the reaction PtCl(CO)* → Pt(CO)* + Cl* on Si-terminated PtSi(011) (axes b < a < c)
functional: harmonic transition-state theory on r2SCAN+rVV10//rev-vdW-DF2
remark: the same calculation in rev-vdW-DF2 missed its lab check on barriers
log10 of the forward rate constant in s⁻¹ (200 °C): 11.2
log10 of the forward rate constant in s⁻¹ (300 °C): 11.4
log10 of the forward rate constant in s⁻¹ (400 °C): 11.5
log10 of the backward rate constant in s⁻¹ (300 °C, per site at unit coverages): 4.5

the reaction MoO2F* → MoO2* + F* on Mo(110) precovered with 7.1 C per nm², 1.12 nm² cell
functional: harmonic transition-state theory on rev-vdW-DF2
remark: this method missed its lab check on clean surfaces' barriers; the surface itself rearranges; the layer has a lower arrangement that the search missed; the barrier may be too high, as the path starts above the reactants' lowest state; the search may have missed a lower arrangement of the layer; may include a further rebuilding of the surface; DFT didn't follow the whole path
log10 of the forward rate constant in s⁻¹ (200 °C): 6.1
log10 of the forward rate constant in s⁻¹ (300 °C): 7.2
log10 of the forward rate constant in s⁻¹ (400 °C): 7.9

the reaction SiI3OC(CH3)(CHC(CH3)(O))* → SiI2OC(CH3)(CHC(CH3)(O))* + I* on Si-terminated MnP-type RhSi(011) (axes b < a < c)
functional: harmonic transition-state theory on optB88-vdW//rev-vdW-DF2
remark: the same calculation in rev-vdW-DF2 missed its lab check on barriers; a lower, chelated state may have been missed
log10 of the forward rate constant in s⁻¹ (200 °C): 10.6
log10 of the forward rate constant in s⁻¹ (300 °C): 11.0
log10 of the forward rate constant in s⁻¹ (400 °C): 11.4

the reaction IrF* + H* → Ir* + HF* on Al/Ir-terminated IrAl(110)
functional: harmonic transition-state theory on optB88-vdW//rev-vdW-DF2
remark: the same calculation in rev-vdW-DF2 missed its lab check on barriers; the saddle is only one stage's, and another may be higher; DFT didn't follow the whole path
log10 of the forward rate constant in s⁻¹ (200 °C, per site at unit coverages): -1.4
log10 of the forward rate constant in s⁻¹ (300 °C, per site at unit coverages): 1.0
log10 of the forward rate constant in s⁻¹ (400 °C, per site at unit coverages): 2.7
log10 of the backward rate constant in s⁻¹ (300 °C, per site at unit coverages): 11.3

reaction Al(iPr-amd)Cl2* → AlCl2* + iPr-amd* on Al-terminated θ-CuAl2(001), iPr-amd: N,N'-diisopropylacetamidinate
functional: harmonic transition-state theory on r2SCAN+rVV10//rev-vdW-DF2
remark: the same calculation in rev-vdW-DF2 missed its lab check on barriers
log10 of the forward rate constant in s⁻¹ (200 °C): 0.2
log10 of the forward rate constant in s⁻¹ (300 °C): 2.7
log10 of the forward rate constant in s⁻¹ (400 °C): 4.4
log10 of the backward rate constant in s⁻¹ (300 °C, per site at unit coverages): 1.7
log10 of the reaction probability per collision from the gas (300 °C): -6.4

B–O bond cleavage in adsorbed BO, leaving B* and O*, on TaSi2(10-12) with Si termination
functional: harmonic transition-state theory on optB88-vdW//rev-vdW-DF2
remark: the same calculation in rev-vdW-DF2 missed its lab check on barriers
log10 of the forward rate constant in s⁻¹ (200 °C): 5.7
log10 of the forward rate constant in s⁻¹ (300 °C): 6.9
log10 of the forward rate constant in s⁻¹ (400 °C): 7.8

reaction CHCHCHC(CH)CHC* + O* → CCHCHC(CH)CHC* + OH* on the Rh(111) surface
functional: harmonic transition-state theory on optB88-vdW//rev-vdW-DF2
remark: the same calculation in rev-vdW-DF2 missed its lab check on barriers
log10 of the forward rate constant in s⁻¹ (200 °C, per site at unit coverages): -1.4
log10 of the forward rate constant in s⁻¹ (300 °C, per site at unit coverages): 1.2
log10 of the forward rate constant in s⁻¹ (400 °C, per site at unit coverages): 3.0
log10 of the backward rate constant in s⁻¹ (300 °C, per site at unit coverages): 2.3

CHCHCCHO* → CHCHCCO* + H* on Ir(111)
functional: harmonic transition-state theory on r2SCAN+rVV10//rev-vdW-DF2
remark: the same calculation in rev-vdW-DF2 missed its lab check on barriers
log10 of the forward rate constant in s⁻¹ (200 °C): 6.9
log10 of the forward rate constant in s⁻¹ (300 °C): 8.1
log10 of the forward rate constant in s⁻¹ (400 °C): 9.0
log10 of the backward rate constant in s⁻¹ (300 °C, per site at unit coverages): 6.3

ring opening of adsorbed cyclo[CCCCHCHCH] to adsorbed CCHCHCHCC on Al-terminated RuAl(100)
functional: harmonic transition-state theory on rev-vdW-DF2
remark: this method missed its lab check on barriers; only an estimate, as no saddle converged
log10 of the forward rate constant in s⁻¹ (200 °C): -9.0
log10 of the forward rate constant in s⁻¹ (300 °C): -5.2
log10 of the forward rate constant in s⁻¹ (400 °C): -2.4
log10 of the backward rate constant in s⁻¹ (300 °C): 6.1

fragmentation of adsorbed Al(C2H5)2(CH3) into Al(C2H5)2 and CH3 adspecies on Al-terminated Al3Ta(110)
functional: harmonic transition-state theory on r2SCAN+rVV10//rev-vdW-DF2
remark: the same calculation in rev-vdW-DF2 missed its lab check on barriers; no saddle, as the path falls straight to the products
log10 of the forward rate constant in s⁻¹ (200 °C): 11.6
log10 of the forward rate constant in s⁻¹ (300 °C): 12.3
log10 of the forward rate constant in s⁻¹ (400 °C): 12.5
log10 of the backward rate constant in s⁻¹ (300 °C, per site at unit coverages): 13.1
log10 of the reaction probability per collision from the gas (300 °C): 0.0

the reaction TiBr4* + SiI3* → TiBr3* + SiBrI3* on Si-terminated C54-TiSi2(111)
functional: harmonic transition-state theory on RPBE//rev-vdW-DF2
remark: further bonds break past the saddle
log10 of the forward rate constant in s⁻¹ (200 °C, per site at unit coverages): 3.3
log10 of the forward rate constant in s⁻¹ (300 °C, per site at unit coverages): 4.9
log10 of the forward rate constant in s⁻¹ (400 °C, per site at unit coverages): 6.1
log10 of the backward rate constant in s⁻¹ (300 °C, per site at unit coverages): 9.9

reaction ZrCl4* + SiH3* → ZrCl3* + SiH3Cl* on Si-terminated ZrSi2(021) (axes c < a < b)
functional: harmonic transition-state theory on optB88-vdW//rev-vdW-DF2
remark: the same calculation in rev-vdW-DF2 missed its lab check on barriers; the saddle has no imaginary mode on a rigid slab
log10 of the forward rate constant in s⁻¹ (200 °C, per site at unit coverages): 0.5
log10 of the forward rate constant in s⁻¹ (300 °C, per site at unit coverages): 2.5
log10 of the forward rate constant in s⁻¹ (400 °C, per site at unit coverages): 3.9
log10 of the backward rate constant in s⁻¹ (300 °C, per site at unit coverages): 8.9

reaction Ta(HN(CH3)2)(N(CH3)2)2N* → Ta(N(CH3)2)2N* + HN(CH3)2* on N-terminated ε-TaN(10-11)
functional: harmonic transition-state theory on RPBE//rev-vdW-DF2
log10 of the forward rate constant in s⁻¹ (200 °C): 10.5
log10 of the forward rate constant in s⁻¹ (300 °C): 11.2
log10 of the forward rate constant in s⁻¹ (400 °C): 11.7
log10 of the backward rate constant in s⁻¹ (300 °C, per site at unit coverages): -0.7

dissociation of adsorbed CH3C to adsorbed CH2C and H on Sc/Si-terminated ScSi(010) (unit cell with c < a < b)
functional: harmonic transition-state theory on optB88-vdW//rev-vdW-DF2
remark: the same calculation in rev-vdW-DF2 missed its lab check on barriers
log10 of the forward rate constant in s⁻¹ (200 °C): 6.0
log10 of the forward rate constant in s⁻¹ (300 °C): 7.3
log10 of the forward rate constant in s⁻¹ (400 °C): 8.2
log10 of the backward rate constant in s⁻¹ (300 °C, per site at unit coverages): 5.6

surface reaction Al(CH3CH(CH2)CH3)3F(ads) → Al(CH3CH(CH2)CH3)2F(ads) + CH3CH(CH2)CH3(ads) on aluminum-terminated Al3Ti(110)
functional: harmonic transition-state theory on r2SCAN+rVV10//rev-vdW-DF2
remark: the same calculation in rev-vdW-DF2 missed its lab check on barriers; an earlier saddle may be higher; only an estimate, as no saddle converged
log10 of the forward rate constant in s⁻¹ (200 °C): 8.0
log10 of the forward rate constant in s⁻¹ (300 °C): 9.0
log10 of the forward rate constant in s⁻¹ (400 °C): 9.7
log10 of the backward rate constant in s⁻¹ (300 °C, per site at unit coverages): 6.4

surface reaction CH3O* → CH3* + O* on the Ni-terminated δ-Ni2Si(100) surface (axes b < a < c)
functional: harmonic transition-state theory on optB88-vdW//rev-vdW-DF2
remark: the same calculation in rev-vdW-DF2 missed its lab check on barriers
log10 of the forward rate constant in s⁻¹ (200 °C): -1.3
log10 of the forward rate constant in s⁻¹ (300 °C): 1.2
log10 of the forward rate constant in s⁻¹ (400 °C): 3.0
log10 of the backward rate constant in s⁻¹ (300 °C, per site at unit coverages): -1.5

scission of surface-bound CHNH into surface-bound CH and NH on Ni(111)
functional: harmonic transition-state theory on r2SCAN+rVV10//rev-vdW-DF2
remark: the same calculation in rev-vdW-DF2 missed its lab check on barriers
log10 of the forward rate constant in s⁻¹ (200 °C): 4.0
log10 of the forward rate constant in s⁻¹ (300 °C): 5.5
log10 of the forward rate constant in s⁻¹ (400 °C): 6.7
log10 of the backward rate constant in s⁻¹ (300 °C, per site at unit coverages): 2.2

reaction Ru(EtCp)(dmpd)* + H* → Ru(dmpd)* + EtCpH* on Ru(10-15), EtCpH: 1-ethylcyclopentadiene, dmpd: 2,4-dimethylpentadienyl
functional: harmonic transition-state theory on RPBE//rev-vdW-DF2
remark: the path may rise further; the barrier may be far too high, as the path may not begin at the reactant's lowest pose; only an estimate, as no saddle converged
log10 of the forward rate constant in s⁻¹ (200 °C, per site at unit coverages): -7.7
log10 of the forward rate constant in s⁻¹ (300 °C, per site at unit coverages): -4.0
log10 of the forward rate constant in s⁻¹ (400 °C, per site at unit coverages): -1.5
log10 of the backward rate constant in s⁻¹ (300 °C, per site at unit coverages): -12.1

the reaction Mo(NH)(PF3)* → Mo(NH)* + PF3* on Mo/N-terminated β-Mo2N(001)
functional: harmonic transition-state theory on optB88-vdW//rev-vdW-DF2
remark: the same calculation in rev-vdW-DF2 missed its lab check on barriers; an earlier saddle may be higher; no saddle was found on the path; further bonds break past the saddle
log10 of the forward rate constant in s⁻¹ (200 °C): 6.1
log10 of the forward rate constant in s⁻¹ (300 °C): 7.5
log10 of the forward rate constant in s⁻¹ (400 °C): 8.4

the reaction SiF3CH3* → SiF2CH3* + F* on Si-terminated tetragonal WSi2(112)
functional: harmonic transition-state theory on optB88-vdW//rev-vdW-DF2
remark: the same calculation in rev-vdW-DF2 missed its lab check on barriers
log10 of the forward rate constant in s⁻¹ (200 °C): 1.3
log10 of the forward rate constant in s⁻¹ (300 °C): 3.2
log10 of the forward rate constant in s⁻¹ (400 °C): 4.5
log10 of the backward rate constant in s⁻¹ (300 °C, per site at unit coverages): -3.7
log10 of the reaction probability per collision from the gas (300 °C): -9.3

AlH(Me-amd)* decomposition to AlH* and Me-amd* on Cu(111), Me-amd: N,N'-dimethylacetamidinate
functional: harmonic transition-state theory on r2SCAN+rVV10//rev-vdW-DF2
remark: the same calculation in rev-vdW-DF2 missed its lab check on barriers; DFT didn't follow the whole path
log10 of the forward rate constant in s⁻¹ (200 °C): -0.2
log10 of the forward rate constant in s⁻¹ (300 °C): 1.8
log10 of the forward rate constant in s⁻¹ (400 °C): 3.3
log10 of the backward rate constant in s⁻¹ (300 °C, per site at unit coverages): 11.8

fragmentation of adsorbed SiF2CH3 into CH3 and SiF2 adspecies on Si-terminated NbSi2(10-12)
functional: harmonic transition-state theory on RPBE//rev-vdW-DF2
log10 of the forward rate constant in s⁻¹ (200 °C): 1.3
log10 of the forward rate constant in s⁻¹ (300 °C): 3.2
log10 of the forward rate constant in s⁻¹ (400 °C): 4.5
log10 of the backward rate constant in s⁻¹ (300 °C, per site at unit coverages): 4.6

reaction MoO2Cl2* + SiCl3* → MoO2Cl* + SiCl4* on Si-terminated hexagonal MoSi2(10-11)
functional: harmonic transition-state theory on rev-vdW-DF2
remark: this method missed its lab check on barriers; the surface itself rearranges; close to its periodic image, so may depend on the cell's size; only an estimate, as no saddle converged; further bonds break past the saddle
log10 of the forward rate constant in s⁻¹ (200 °C, per site at unit coverages): 3.9
log10 of the forward rate constant in s⁻¹ (300 °C, per site at unit coverages): 5.5
log10 of the forward rate constant in s⁻¹ (400 °C, per site at unit coverages): 6.5
log10 of the backward rate constant in s⁻¹ (300 °C, per site at unit coverages): 7.7

the reaction chd* → cyclo[CH2CHCHCHCHCH]* + H* on N/Ti-terminated TiN(100), chd: 1,3-cyclohexadiene
functional: harmonic transition-state theory on RPBE//rev-vdW-DF2
remark: the reactant is unbound in this method, so this means little
log10 of the forward rate constant in s⁻¹ (200 °C): 1.5
log10 of the forward rate constant in s⁻¹ (300 °C): 3.4
log10 of the forward rate constant in s⁻¹ (400 °C): 4.8